Relaxed structures from a DFT study of an Al vacancy near the interface of Al2O3 on Al0.25Ga0.75N(0001)

They can include metastable forms and reference structures, such as a clean host or a free molecule. Learned potentials proposed many of the starting structures, and made any amorphous part.

A periodic cell (Al70Ga56H4N75O79, charge +1), relaxed in r2SCAN:
284
Lattice="11.4785 0 0 -0.4415 11.47 0 -0.3357 -0.4538 23.5157" pbc="T T T"
N 3.494 0.889 0.013
N 5.579 3.182 0.039
N 8.724 2.405 0.144
N 2.532 4.004 0.116
N 10.949 4.8 0.107
N 7.843 5.5 0.062
N 0.801 10.096 0.072
N 0.358 1.685 0.2
N 4.712 6.293 0.203
N 6.922 8.595 0.186
N 6.535 0.166 0.307
N 1.737 7.083 0.274
N 10.041 7.847 0.324
N 3.95 9.331 0.253
N 9.119 10.925 0.338
Al 5.177 1.464 0.715
Ga 2.189 2.186 0.703
Ga 10.475 3.014 0.732
Ga 7.348 3.726 0.672
Ga 2.572 10.627 0.744
Ga 4.324 4.468 0.758
Ga 1.222 5.255 0.792
Ga 9.569 6.003 0.796
Ga 6.539 6.765 0.773
Al 3.488 7.576 0.837
Ga 0.354 8.349 0.838
Ga 10.959 11.346 0.806
Al 8.279 0.727 0.86
Ga 8.665 9.089 0.887
Al 5.667 9.839 0.851
N 8.231 0.689 2.743
N 5.173 1.398 2.665
N 2.164 2.177 2.686
N 10.517 2.978 2.695
N 7.399 3.734 2.675
N 4.316 4.495 2.725
N 6.522 6.801 2.734
N 3.396 7.564 2.73
N 5.66 9.896 2.743
N 2.557 10.672 2.717
N 1.244 5.304 2.753
N 9.608 6.021 2.754
N 0.392 8.302 2.789
N 8.722 9.09 2.812
N 10.95 11.387 2.782
Al 6.496 0.189 3.325
Al 3.448 0.939 3.318
Ga 0.388 1.744 3.325
Ga 8.731 2.484 3.331
Ga 5.643 3.2 3.305
Ga 2.553 3.977 3.335
Ga 4.753 6.287 3.341
Ga 3.873 9.364 3.336
Ga 0.827 10.1 3.349
Ga 9.132 10.893 3.339
Ga 10.948 4.76 3.362
Ga 7.832 5.504 3.35
Al 1.685 7.041 3.366
Ga 10.065 7.804 3.373
Ga 6.946 8.578 3.395
N 6.526 0.179 5.229
N 3.42 0.891 5.236
N 0.357 1.758 5.335
N 8.783 2.473 5.28
N 5.652 3.222 5.267
N 2.552 3.973 5.303
N 10.93 4.719 5.313
N 7.815 5.547 5.309
N 4.797 6.324 5.304
N 1.663 7.038 5.272
N 10.033 7.845 5.332
N 3.835 9.389 5.297
N 0.825 10.126 5.341
N 9.162 10.847 5.338
N 6.992 8.568 5.353
Ga 11.386 -0.055 5.625
Ga 8.274 0.706 5.909
Ga 5.189 1.44 5.88
Ga 7.425 3.735 5.915
Ga 4.333 4.516 5.873
Ga 1.215 5.246 5.931
Ga 9.608 6.021 5.925
Al 6.534 6.807 5.9
Ga 3.429 7.581 5.908
Ga 0.339 8.314 5.923
Al 8.733 9.082 5.92
Ga 5.634 9.872 5.899
Al 2.559 10.64 5.905
Ga 2.169 2.194 6.025
Al 10.492 2.983 5.952
N 5.154 1.46 7.829
N 10.36 3.004 7.783
N 4.279 4.518 7.817
N 6.533 6.81 7.791
N 8.753 9.104 7.822
N 2.549 10.642 7.816
N 8.261 0.716 7.876
N 7.414 3.704 7.868
N 1.246 5.19 7.909
N 9.62 6.032 7.867
N 3.42 7.637 7.866
N 0.341 8.308 7.882
N 5.584 9.883 7.85
N -0.078 0.14 8.06
Ga 3.329 1.042 8.427
N 0.304 1.184 8.388
Ga 5.626 3.247 8.436
Ga 4.761 6.316 8.417
Ga 6.936 8.599 8.444
Ga 6.454 0.205 8.506
Al 8.745 2.468 8.476
Al 2.607 4.018 8.472
Ga 10.883 4.668 8.51
Ga 7.845 5.518 8.469
Ga 1.684 7.008 8.51
Ga 10.047 7.782 8.534
Al 3.873 9.39 8.467
Ga 0.991 9.916 8.646
Ga 8.952 10.835 8.592
N 4.747 6.273 10.332
N 3.332 0.909 10.415
N 8.75 2.449 10.363
N 5.586 3.273 10.368
N 2.624 3.945 10.357
N 7.798 5.532 10.419
N 6.921 8.694 10.373
N 3.836 9.417 10.357
N 6.433 0.205 10.456
N 10.856 4.674 10.481
N 1.677 7.01 10.475
N 10.05 7.748 10.47
N 0.838 10.024 10.529
N 9.194 10.864 10.465
N 0.257 1.616 10.774
Ga 7.39 3.71 10.925
Ga 1.204 5.173 10.892
Ga 5.089 1.522 11.011
Al 4.362 4.55 10.988
Ga 6.486 6.852 10.97
Ga 3.478 7.595 10.98
Ga 8.729 9.079 11.034
Al 5.578 9.909 11
Ga 8.244 0.694 11.098
Ga 2.022 2.195 11.079
Al 10.443 2.896 11.07
Al 2.551 10.623 11.106
Ga 9.529 5.983 11.191
Ga 0.322 8.223 11.186
Ga -0.081 -0.183 11.263
H 8.267 0.602 12.625
O 4.725 4.756 12.743
O 1.167 4.984 12.72
O 6.581 7.348 12.727
O 5.312 9.913 12.733
O 4.735 2.008 12.839
O 7.329 3.367 12.755
O 3.857 7.478 12.778
O 9.05 8.944 12.842
O 10.372 3.023 12.904
O 2.581 10.802 12.888
O 1.897 2.448 13.016
O 8.99 6.101 13.018
O -0.25 10.65 13.018
O 0.232 7.85 13.06
Al 5.69 3.378 13.632
Al 8.135 7.631 13.576
Al 0.512 3.548 13.673
Al 5.304 8.301 13.707
Al 8.75 2.873 13.78
Al 3.987 6.029 13.804
Al 0.847 6.355 13.797
Al 4.149 10.759 13.849
Al 3.329 2.155 13.996
Al 10.56 9.155 13.989
Al 1.134 11.13 14.198
O 8.697 1.28 14.617
O -0.361 5.357 14.61
O 2.411 6.157 14.665
O 5.563 0.405 14.824
O 4.167 3.525 14.845
Al 9.342 5.706 14.81
O 6.956 8.564 14.763
O 5.097 6.778 14.917
O 4.225 9.314 14.869
O 3.124 0.654 14.986
O 9.609 7.605 14.994
O 0.446 0.793 15.058
O 6.709 2.915 15.085
O 9.034 3.96 15.09
O 0.758 9.628 15.138
O 9.472 10.189 15.134
Al 10.169 0.444 15.263
Al 7.059 1.09 15.446
O 0.854 3.352 15.411
O 7.525 5.861 15.519
Al 7.994 9.549 15.857
Al 6.505 7.235 16.018
Al 7.504 4.146 16.194
Al -0.115 4.74 16.34
Al 4.529 0.753 16.364
Al 2.359 6.346 16.435
O 7.27 11.02 16.425
Al 0.554 1.929 16.558
Al 4.356 3.862 16.589
Al 4.028 9.033 16.562
O 10.311 1.285 16.783
O 9.746 5.7 16.831
O 2.522 8.094 16.751
Al 0.996 9.105 16.79
O 0.743 6.139 16.893
Al 9.647 7.479 16.923
O 6.156 1.355 17.047
O 7.985 8.171 16.988
O 3.813 2.265 17.125
O 5.934 4.431 17.227
O 5.309 7.95 17.226
O 3.273 5.109 17.298
O 10.81 8.78 17.311
O 3.961 10.663 17.307
O -0.208 3.413 17.562
O 8.487 3.708 17.684
Al 7.162 0.304 17.948
O 1.517 1.327 17.996
Al 9.613 2.39 17.959
O 1.576 9.809 18.372
Al 9.079 5.252 18.568
O 8.489 1.115 18.665
Al 3.259 2.233 18.803
O 9.726 7.123 18.879
Al 5.069 7.585 18.948
Al 5.889 4.55 19.049
Al 10.277 9.211 18.983
Al 1.522 -0.082 19.104
O 5.902 10.716 19.101
O 2.104 3.592 19.219
Al 2.926 5.222 19.245
O 8.683 10.024 19.218
Al 4.087 10.574 19.221
O -0.629 10.924 19.186
Al 0.278 3.363 19.341
O 4.649 5.923 19.311
O 3.747 8.734 19.28
O 1.689 6.566 19.365
O 3.399 0.53 19.477
O 10.561 2.062 19.49
O 4.786 3.193 19.521
O 10.641 4.844 19.515
Al 1.95 8.368 19.533
Al 9.85 0.393 19.569
O 7.522 5.135 19.577
Al -0.176 6.579 19.697
Al 7.107 9.61 19.727
O 6.497 8.016 19.809
O 0.122 8.435 19.961
O 1.581 -0.341 21.026
O 6.706 1.986 21.218
O 0.542 3.521 21.225
O 3.038 5.043 21.176
O 3.987 10.535 21.198
O 9.295 0.528 21.298
O 3.405 2.206 21.432
Al 5.22 2.851 21.402
O 5.788 4.673 21.422
O 2.046 8.589 21.357
Al 3.184 0.38 21.54
O 8.925 3.769 21.469
Al 7.584 5.049 21.504
O 10.825 6.295 21.465
O 7.232 9.678 21.503
O 8.018 6.844 21.606
O 4.823 7.558 21.602
O 10.021 9.2 21.628
Al 0.471 9.52 21.625
Al 2.236 3.557 21.744
Al 10.587 4.469 21.694
Al 6.623 7.992 21.75
Al 8.328 2.039 21.757
Al 4.466 5.812 21.845
Al 3.673 8.923 21.898
Al 9.628 7.461 22.008
Al 8.746 10.396 22.027
H 0.015 1.199 22.694
H 6.222 -0.308 22.796
H 1.366 6.65 22.768

A periodic cell (Al70Ga56H4N75O79, charge +1), relaxed in r2SCAN:
284
Lattice="11.4785 0 0 -0.4415 11.47 0 -0.3357 -0.4538 23.5157" pbc="T T T"
N 3.491 0.892 0.012
N 8.719 2.406 0.146
N 5.579 3.182 0.051
N 2.53 4.006 0.116
N 10.944 4.804 0.102
N 7.84 5.502 0.074
N 0.799 10.098 0.057
N 0.354 1.69 0.185
N 4.712 6.297 0.205
N 6.921 8.598 0.189
N 6.533 0.167 0.309
N 1.736 7.093 0.268
N 10.039 7.853 0.325
N 3.949 9.335 0.252
N 9.113 10.927 0.326
Al 5.173 1.46 0.719
Ga 2.18 2.185 0.706
Ga 10.475 3.015 0.729
Ga 7.347 3.725 0.677
Ga 2.564 10.627 0.746
Ga 4.321 4.471 0.756
Ga 1.219 5.266 0.78
Ga 9.57 6.01 0.797
Ga 6.537 6.771 0.779
Al 3.486 7.582 0.839
Ga 0.354 8.361 0.841
Ga 10.955 11.347 0.791
Al 8.279 0.723 0.867
Ga 8.666 9.1 0.894
Al 5.663 9.842 0.856
N 8.233 0.689 2.747
N 5.17 1.399 2.666
N 2.149 2.178 2.688
N 10.51 2.98 2.69
N 7.391 3.737 2.683
N 4.315 4.499 2.721
N 1.237 5.32 2.734
N 6.52 6.808 2.74
N 3.395 7.567 2.73
N 5.657 9.899 2.746
N 2.549 10.672 2.71
N 10.945 11.382 2.739
N 9.604 6.028 2.755
N 0.389 8.317 2.788
N 8.722 9.1 2.816
Al 6.498 0.19 3.333
Al 3.441 0.935 3.314
Ga 0.363 1.708 3.329
Ga 8.728 2.48 3.326
Ga 5.633 3.198 3.31
Ga 2.541 3.991 3.313
Ga 10.951 4.763 3.347
Ga 4.747 6.292 3.346
Ga 3.865 9.372 3.34
Ga 7.83 5.51 3.351
Al 1.68 7.056 3.364
Ga 10.067 7.818 3.374
Ga 6.948 8.59 3.401
Ga 0.806 10.126 3.379
Ga 9.159 10.905 3.375
N 6.516 0.185 5.238
N 3.408 0.893 5.227
N 0.315 1.737 5.301
N 8.768 2.481 5.282
N 5.638 3.221 5.274
N 2.541 4.003 5.261
N 10.93 4.734 5.301
N 7.812 5.55 5.31
N 4.795 6.324 5.307
N 1.662 7.052 5.268
N 10.034 7.852 5.332
N 3.837 9.394 5.296
N 0.825 10.138 5.33
N 9.167 10.855 5.331
N 6.99 8.572 5.357
Ga 11.389 -0.056 5.947
Ga 8.28 0.691 5.914
Ga 5.167 1.435 5.891
Ga 2.11 2.207 5.907
Al 10.494 2.989 5.902
Ga 7.413 3.737 5.909
Ga 4.314 4.516 5.879
Ga 1.22 5.269 5.931
Ga 9.608 6.035 5.91
Al 6.531 6.815 5.904
Ga 3.427 7.589 5.911
Ga 0.346 8.343 5.93
Al 8.736 9.1 5.924
Ga 5.63 9.874 5.91
Al 2.55 10.639 5.919
N 10.316 3.095 7.747
N 5.162 1.444 7.846
N 2.308 2.303 7.795
N 4.285 4.519 7.822
N 6.538 6.813 7.795
N 8.744 9.092 7.829
N 2.564 10.602 7.825
N 8.273 0.7 7.881
N 7.422 3.704 7.865
N 1.246 5.241 7.912
N 9.612 6.035 7.858
N 3.433 7.628 7.866
N 0.349 8.312 7.885
N 5.58 9.875 7.862
N 10.922 11.205 7.853
Ga 5.609 3.234 8.443
Ga 4.761 6.315 8.42
Ga 6.497 0.18 8.51
Ga 3.374 0.907 8.523
Al 8.737 2.436 8.479
Al 2.575 4 8.489
Ga 10.916 4.721 8.515
Ga 7.84 5.522 8.471
Ga 1.689 7.054 8.517
Ga 10.061 7.806 8.522
Ga 6.951 8.618 8.452
Al 3.854 9.377 8.477
Ga 9.178 10.897 8.537
Ga 0.826 10.096 8.575
N 4.758 6.272 10.337
N 8.764 2.449 10.357
N 5.593 3.265 10.375
N 2.639 3.968 10.39
N 7.808 5.53 10.418
N 6.924 8.688 10.381
N 3.847 9.408 10.372
N 6.452 0.197 10.468
N 3.362 0.88 10.48
N 10.87 4.684 10.479
N 1.689 7.019 10.483
N 10.057 7.752 10.462
N 0.843 10.028 10.523
N 9.198 10.865 10.467
N 0.278 1.622 10.863
Ga 7.396 3.709 10.922
Ga 1.226 5.188 10.904
Ga 5.116 1.51 11.038
Al 4.371 4.554 10.995
Ga 6.494 6.853 10.971
Ga 3.488 7.593 10.987
Ga 8.731 9.089 11.021
Al 5.584 9.9 11.006
Ga 8.27 0.671 11.079
Ga 2.075 2.209 11.076
Al 10.437 2.922 11.071
Al 2.546 10.591 11.128
Ga 9.535 5.998 11.189
Ga 0.335 8.241 11.169
Ga -0.518 11.251 11.256
H 8.285 0.649 12.617
O 1.162 4.99 12.728
O 6.585 7.334 12.732
O 5.323 9.903 12.741
O 7.337 3.366 12.752
O 4.74 4.758 12.751
O 3.863 7.47 12.787
O 9.053 8.94 12.836
O 4.746 2.013 12.854
O 10.381 3.023 12.9
O 2.581 10.775 12.916
O 1.902 2.452 13.016
O 8.998 6.097 13.017
O -0.252 10.656 13.03
O 0.231 7.854 13.056
Al 5.697 3.384 13.634
Al 8.14 7.628 13.572
Al 0.52 3.557 13.678
Al 5.311 8.289 13.711
Al 8.749 2.864 13.78
Al 3.99 6.022 13.812
Al 0.846 6.365 13.8
Al 4.157 10.74 13.854
Al 3.335 2.156 14.003
Al 10.561 9.149 13.982
Al 1.142 11.123 14.205
O 8.7 1.269 14.612
O -0.357 5.357 14.616
O 2.411 6.157 14.67
O 5.562 0.396 14.825
O 4.168 3.532 14.848
Al 9.344 5.703 14.809
O 6.961 8.556 14.764
O 5.101 6.767 14.926
O 4.235 9.302 14.878
O 3.122 0.664 14.998
O 9.612 7.6 14.995
O 0.451 0.789 15.063
O 6.717 2.909 15.082
O 9.042 3.953 15.087
O 0.761 9.624 15.144
O 9.474 10.182 15.135
Al 10.176 0.435 15.261
Al 7.058 1.081 15.444
O 0.859 3.351 15.413
O 7.53 5.854 15.519
Al 7.997 9.543 15.857
Al 6.509 7.228 16.021
Al 7.508 4.141 16.193
Al -0.113 4.739 16.343
Al 4.526 0.751 16.364
Al 2.359 6.346 16.439
O 7.271 11.015 16.424
Al 0.555 1.927 16.558
Al 4.355 3.864 16.591
Al 4.031 9.028 16.57
O 10.31 1.285 16.779
O 9.748 5.696 16.833
O 2.522 8.092 16.759
Al 0.997 9.103 16.795
O 0.743 6.137 16.901
Al 9.65 7.476 16.923
O 6.157 1.351 17.044
O 7.987 8.165 16.99
O 3.816 2.266 17.126
O 5.936 4.43 17.223
O 5.314 7.945 17.23
O 3.273 5.109 17.303
O 10.81 8.777 17.315
O 3.96 10.661 17.308
O -0.208 3.411 17.562
O 8.488 3.706 17.684
Al 7.162 0.299 17.945
O 1.517 1.327 17.999
Al 9.613 2.388 17.958
O 1.578 9.81 18.375
Al 9.08 5.252 18.568
O 8.487 1.115 18.662
Al 3.254 2.231 18.8
O 9.725 7.119 18.881
Al 5.89 4.551 19.042
Al 5.071 7.583 18.951
Al 10.276 9.209 18.987
Al 1.521 -0.083 19.107
O 5.902 10.714 19.1
O 2.105 3.591 19.222
Al 2.926 5.221 19.248
O 8.68 10.025 19.215
Al 4.087 10.574 19.222
O -0.631 10.924 19.186
Al 0.278 3.36 19.343
O 4.651 5.92 19.313
O 3.749 8.733 19.278
O 1.69 6.563 19.369
O 3.4 0.532 19.478
O 10.559 2.06 19.489
O 4.789 3.194 19.52
O 10.64 4.841 19.518
Al 1.952 8.367 19.532
Al 9.847 0.392 19.567
O 7.521 5.132 19.576
Al -0.176 6.578 19.698
Al 7.106 9.606 19.725
O 6.501 8.009 19.81
O 0.124 8.433 19.96
O 1.582 -0.339 21.023
O 6.699 1.984 21.225
O 0.541 3.52 21.225
O 3.04 5.041 21.177
O 3.987 10.536 21.197
O 9.287 0.529 21.294
O 3.409 2.209 21.433
Al 5.214 2.855 21.388
O 5.788 4.672 21.43
O 2.049 8.59 21.353
Al 3.184 0.381 21.544
O 8.92 3.767 21.469
Al 7.582 5.048 21.5
O 10.821 6.295 21.464
O 7.226 9.677 21.499
O 8.015 6.84 21.611
O 4.823 7.558 21.601
O 10.015 9.199 21.617
Al 0.472 9.52 21.622
Al 2.235 3.556 21.746
Al 10.584 4.47 21.69
Al 8.326 2.037 21.76
Al 4.465 5.814 21.848
Al 6.622 7.992 21.753
Al 3.672 8.925 21.9
Al 9.626 7.463 22.009
Al 8.74 10.395 22.021
H 0.015 1.213 22.678
H 6.221 -0.308 22.798
H 1.368 6.67 22.762

A periodic cell (Al70Ga56H4N75O79, charge +2, net moment 1 μB), relaxed in r2SCAN:
284
Lattice="11.4785 0 0 -0.4415 11.47 0 -0.3357 -0.4538 23.5157" pbc="T T T"
N 3.489 0.886 0.019
N 5.576 3.176 0.056
N 2.529 4.001 0.12
N 10.942 4.798 0.104
N 7.835 5.494 0.074
N 0.799 10.088 0.063
N 0.351 1.682 0.197
N 8.716 2.4 0.151
N 4.708 6.29 0.205
N 6.913 8.591 0.191
N 6.529 0.164 0.322
N 1.733 7.082 0.273
N 10.033 7.843 0.329
N 3.944 9.33 0.256
N 9.104 10.92 0.334
Al 5.17 1.46 0.72
Ga 2.183 2.181 0.694
Ga 10.465 3.013 0.719
Ga 7.342 3.719 0.677
Ga 2.564 10.622 0.741
Ga 4.322 4.465 0.755
Ga 1.215 5.256 0.777
Ga 9.563 5.999 0.793
Ga 6.532 6.761 0.772
Al 3.485 7.574 0.834
Ga 0.349 8.347 0.831
Ga 10.949 11.331 0.776
Al 8.273 0.723 0.868
Ga 8.656 9.086 0.886
Al 5.66 9.836 0.854
N 5.162 1.392 2.681
N 2.147 2.171 2.693
N 10.507 2.972 2.694
N 7.394 3.721 2.698
N 4.312 4.489 2.73
N 1.235 5.307 2.746
N 6.514 6.792 2.739
N 3.394 7.561 2.731
N 2.544 10.668 2.723
N 10.935 11.358 2.74
N 8.229 0.688 2.764
N 9.603 6.009 2.759
N 0.385 8.301 2.786
N 8.711 9.081 2.816
N 5.652 9.894 2.752
Al 6.489 0.184 3.333
Al 3.436 0.931 3.31
Ga 0.356 1.692 3.266
Ga 8.731 2.478 3.337
Ga 5.634 3.193 3.311
Ga 2.544 3.986 3.305
Ga 10.948 4.754 3.344
Ga 7.824 5.498 3.345
Ga 4.745 6.282 3.34
Ga 3.863 9.362 3.334
Ga 0.805 10.102 3.349
Ga 9.139 10.881 3.339
Al 1.68 7.046 3.354
Ga 10.06 7.798 3.359
Ga 6.935 8.571 3.391
N 6.507 0.185 5.247
N 3.38 0.902 5.261
N 0.301 1.685 5.26
N 8.811 2.47 5.336
N 5.648 3.209 5.286
N 2.534 3.981 5.287
N 10.939 4.701 5.325
N 7.808 5.532 5.312
N 4.784 6.309 5.31
N 1.663 7.044 5.26
N 10.027 7.822 5.324
N 3.823 9.397 5.301
N 0.81 10.116 5.336
N 9.143 10.819 5.333
N 6.971 8.552 5.353
Ga 11.357 -0.112 5.789
Ga 2.063 2.202 5.81
Ga 8.271 0.679 5.903
Ga 5.159 1.436 5.897
Al 10.548 2.954 5.855
Ga 7.423 3.726 5.915
Ga 4.321 4.502 5.878
Ga 1.224 5.276 5.926
Ga 9.6 6.009 5.901
Al 6.522 6.791 5.899
Ga 3.428 7.584 5.903
Ga 0.332 8.307 5.913
Al 8.717 9.052 5.904
Ga 5.624 9.865 5.9
Al 2.533 10.632 5.908
N 4.247 4.462 7.825
N 6.533 6.776 7.792
N 8.741 9.049 7.804
N 2.508 10.626 7.821
N 8.304 0.685 7.869
N 5.073 1.451 7.854
N 1.71 2.312 7.924
N 10.822 2.824 7.855
N 7.506 3.647 7.874
N 1.266 5.29 7.905
N 9.632 5.964 7.851
N 3.438 7.639 7.861
N 0.326 8.304 7.869
N 5.577 9.884 7.852
N 0.4 1.934 8.205
Ga 5.638 3.225 8.443
Ga 4.751 6.289 8.415
Ga 6.929 8.589 8.444
Ga 6.458 0.197 8.508
Ga 3.298 0.92 8.548
Al 8.818 2.384 8.491
Al 2.532 4.044 8.495
Ga 10.981 4.771 8.534
Ga 7.849 5.495 8.476
Ga 1.702 7.076 8.522
Ga 10.047 7.755 8.516
Al 3.862 9.383 8.474
Ga 9.089 10.802 8.512
Ga 0.866 9.979 8.598
N 8.814 2.454 10.345
N 4.764 6.277 10.328
N 5.614 3.271 10.366
N 2.647 3.97 10.378
N 7.817 5.527 10.416
N 10.064 7.739 10.45
N 6.936 8.697 10.368
N 3.851 9.427 10.36
N 9.243 10.861 10.405
N 6.465 0.214 10.455
N 3.347 0.908 10.478
N 10.89 4.682 10.472
N 1.696 7.037 10.481
N 0.843 10.039 10.503
N 0.3 1.665 10.76
Ga 7.42 3.703 10.918
Ga 1.245 5.204 10.918
Ga 5.121 1.523 11.038
Al 4.389 4.558 10.992
Ga 6.502 6.855 10.972
Ga 3.501 7.604 10.988
Ga 8.751 9.083 11.01
Al 5.596 9.912 11.003
Ga 8.298 0.673 11.063
Ga 2.06 2.234 11.122
Al 10.475 2.923 11.102
Al 2.554 10.607 11.126
Ga -0.052 -0.163 11.226
Ga 9.538 5.994 11.198
Ga 0.328 8.241 11.18
H 8.376 0.583 12.589
O 7.349 3.343 12.737
O 4.756 4.766 12.742
O 1.171 5.01 12.729
O 6.604 7.355 12.723
O 5.326 9.922 12.733
O 4.741 2.025 12.843
O 3.881 7.481 12.778
O 9.072 8.951 12.818
O 10.387 3.036 12.911
O 2.585 10.782 12.901
O 1.904 2.477 13.034
O 9.008 6.101 13.013
O -0.237 10.683 12.996
O 0.24 7.866 13.052
Al 5.707 3.386 13.634
Al 8.16 7.643 13.574
Al 0.513 3.589 13.703
Al 5.327 8.306 13.711
Al 8.753 2.872 13.792
Al 4.006 6.034 13.809
Al 0.855 6.38 13.813
Al 4.157 10.757 13.856
Al 3.338 2.171 14.014
Al 10.576 9.177 13.979
Al 1.142 11.141 14.2
O 8.701 1.272 14.601
O -0.348 5.346 14.604
O 2.427 6.168 14.663
O 5.568 0.414 14.819
O 4.183 3.543 14.846
Al 9.351 5.707 14.816
O 6.974 8.571 14.757
O 5.118 6.784 14.915
O 4.246 9.315 14.872
O 3.131 0.661 14.982
O 9.619 7.606 14.983
O 0.453 0.801 15.062
O 6.732 2.92 15.074
O 9.047 3.961 15.093
O 0.752 9.633 15.128
O 9.478 10.196 15.121
Al 10.177 0.45 15.262
Al 7.068 1.089 15.445
O 0.874 3.362 15.429
O 7.537 5.862 15.517
Al 8.006 9.556 15.857
Al 6.521 7.24 16.02
Al 7.511 4.151 16.198
Al 4.537 0.758 16.366
Al -0.105 4.75 16.352
Al 2.369 6.36 16.435
O 7.279 11.026 16.424
Al 0.558 1.937 16.565
Al 4.358 3.871 16.594
Al 4.039 9.039 16.566
O 2.529 8.107 16.744
O 10.311 1.301 16.777
O 9.756 5.703 16.827
Al 0.997 9.109 16.785
O 0.745 6.168 16.869
Al 9.656 7.482 16.923
O 6.165 1.362 17.042
O 7.995 8.174 16.983
O 3.816 2.27 17.118
O 5.938 4.435 17.225
O 5.319 7.951 17.226
O 3.27 5.115 17.3
O 10.81 8.789 17.308
O 3.966 10.67 17.306
O -0.203 3.423 17.57
O 8.491 3.716 17.687
Al 7.165 0.308 17.948
O 1.523 1.332 18
Al 9.614 2.395 17.964
O 1.576 9.811 18.369
Al 9.079 5.258 18.572
O 8.491 1.12 18.666
Al 3.251 2.232 18.795
O 9.728 7.121 18.876
Al 5.07 7.585 18.947
Al 5.889 4.551 19.047
Al 10.278 9.219 18.98
Al 1.523 -0.081 19.105
O 5.903 10.719 19.099
O 2.105 3.594 19.225
Al 2.924 5.225 19.249
O 8.682 10.027 19.226
Al 4.089 10.577 19.222
O -0.63 10.931 19.183
Al 0.279 3.364 19.349
O 4.648 5.923 19.314
O 3.748 8.736 19.275
O 1.684 6.567 19.36
O 3.4 0.532 19.48
O 10.562 2.064 19.492
O 4.784 3.193 19.518
O 10.637 4.844 19.529
Al 1.95 8.37 19.528
Al 9.849 0.397 19.573
O 7.52 5.135 19.58
Al -0.178 6.584 19.704
Al 7.104 9.61 19.727
O 6.498 8.013 19.81
O 0.12 8.441 19.961
O 1.581 -0.342 21.026
O 6.697 1.978 21.225
O 0.54 3.519 21.231
O 3.033 5.046 21.179
O 3.987 10.535 21.201
O 9.291 0.529 21.302
O 3.407 2.207 21.44
Al 5.215 2.849 21.389
O 5.784 4.668 21.428
O 2.047 8.586 21.352
Al 3.184 0.379 21.537
O 8.917 3.765 21.474
Al 7.578 5.045 21.504
O 10.822 6.299 21.471
O 7.22 9.678 21.504
O 8.011 6.839 21.615
O 4.82 7.556 21.605
O 10.014 9.199 21.632
Al 0.47 9.516 21.616
Al 2.235 3.556 21.742
Al 10.581 4.47 21.684
Al 6.618 7.99 21.749
Al 8.32 2.035 21.758
Al 4.463 5.811 21.844
Al 3.67 8.922 21.897
Al 9.621 7.461 22.011
Al 8.735 10.394 22.022
H 0.01 1.206 22.689
H 6.219 -0.308 22.811
H 1.366 6.654 22.767
